Task: estimate the PBEsol+DMFT result for Fe2 Hf1 Pd9 in P4/mmm ((110)-plane biaxial strain: +2%).
Answer: largest lasting moment of a d shell in the paramagnet 3.038 μB and largest instantaneous moment of a d shell 3.139 μB

Task: estimate the PBEsol+DMFT result for nickel gallium sulfide (NiGa2S4) in C2/m.
Answer: largest lasting moment of a d shell in the paramagnet 1.207 μB and largest instantaneous moment of a d shell 1.401 μB